Calculated properties

AsNa in P2_1/c by r2SCAN with the gap of HSE06, with independent particles => maximum principal index of refraction at λ = 1310 nm 3.32
Sr4Se3S in R-3m by r2SCAN with the gap of HSE06, with independent particles => maximum principal index of refraction at λ = 1310 nm 2.15
chalcopyrite copper aluminum sulfide by r2SCAN with the gap of HSE06, with independent particles => maximum principal index of refraction at λ = 1310 nm 2.39
InScTe3 in R3m by r2SCAN with the gap of HSE06, with independent particles => maximum principal index of refraction at λ = 1310 nm 3.22
Sc2Se2S in C2/m by r2SCAN with the gap of HSE06, with independent particles => maximum principal index of refraction at λ = 1310 nm 2.85
α-zinc dichloride, gap: G0W0, wavelength: 1310, height: 262 by r2SCAN with the gap of G0W0 from r2SCAN, with independent particles => maximum principal index of refraction at λ = 1310 nm 1.69
AgLaTe2 in P2_1/c by r2SCAN with the gap of HSE06, with independent particles => maximum principal index of refraction at λ = 1310 nm 3.35
MgB9N in R-3m by r2SCAN with the gap of HSE06, with independent particles => maximum principal index of refraction at λ = 1310 nm 2.71
CuHg2AlS4 in I-42m by r2SCAN with the gap of HSE06, with independent particles => maximum principal index of refraction at λ = 1310 nm 2.79
Cu2In2MgS5 in C222_1 by r2SCAN with the gap of HSE06, with independent particles => maximum principal index of refraction at λ = 1310 nm 2.61